Computed values

- (001) HgKSe surface (C2/m, monoclinic), 7.2 Å slab: rSCAN computed Eg^dir 1.363 eV
- (100) PtTi₂ surface (I4/mmm, tetragonal), 9.4 Å slab: DFT-r2SCAN average distance from each atom to its closest neighbor 2.627 Å, film thickness (nucleus to nucleus) 7.687 Å, closest atom–atom distance 2.603 Å
- BiNi₂SbSc₂ (R3m, rhombohedral), Se substituting for Sb, doped with 25% selenium: DFT-r2SCAN cell length a 4.330 Å, length of lattice vector c 21.23 Å, average bond length at the dopant site (4 nearest neighbors) 2.628 Å, volume change per atom -1.159 %
- S₅SeZn₆ (Pm, monoclinic), neutral Zn vacancy (site 2 of 6), 24-site supercell: DFT-r2SCAN mean radial displacement of the defect's first coordination shell (positive outward) -0.044 Å, maximum atomic displacement in the host lattice 0.136 Å
- Br₂O₄Pb₂SnTe (Amm2, orthorhombic): rVV10 (remark: doubtful: it includes the strain energy of another functional's geometry) mixing enthalpy with respect to Amm2 Pb₃TeO₄Br₂ and Amm2 Sn₃TeO₄Br₂ -18.62 meV per atom
- AuInTe2 (I-42m), (001) surface, 6.9 Å film: DFT (LDA) ionization potential 5.95 eV
- AuLi4 (I4/m): HSEsol+SOC computed band-gap energy 0.00 eV
- CHf₂In (R3m, rhombohedral): HISS mean density of states in a window of roughly ±0.4 eV centred on EF 0.208 states/eV per atom
- Ba2PI (R-3m), (11-20) surface, 4.7 Å film: DFT-PBEsol computed band-gap energy 1.43 eV
- BaH₃N₃Sr₅ (P31m, trigonal): DFT-HSE06 crystal density 4.252 g/cc, average distance from each atom to its closest neighbor 2.601 Å, cell length a 6.502 Å, length of lattice vector c 6.618 Å, mean nearest-neighbour (NN) distance of barium for a coordination number of 6 2.821 Å, mean nearest-neighbour (NN) distance of strontium for a coordination number of 6 2.719 Å
- BrClSr (P4/nmm, tetragonal), neutral Br-on-Cl antisite defect, 24-site supercell: DFT-r2SCAN mean radial displacement of the defect's first coordination shell (positive outward) 0.054 Å, maximum atomic displacement in the host lattice 0.054 Å
- CuNi₃ (C2/m, monoclinic), Pd substituting for Ni (next to 4 Cu and 8 Ni), 1 of 27 replaced: DFT-r2SCAN mean density of states in a window of roughly ±0.4 eV centred on EF 0.974 states/eV per atom, spin polarization near the Fermi level -68.18 %, total spin magnetic moment of the cell 16.74 Bohr magnetons, maximum atom-resolved spin moment 0.680 Bohr magnetons